{"compound": "tantalum disilicide (10-10) [P6422]/calcium bromide (110) [Pnnm]", "method": "r²SCAN+rVV10", "shortest interatomic distance across the interface [Å]": 2.60, "dipole-induced potential shift at the interface [eV]": -0.290}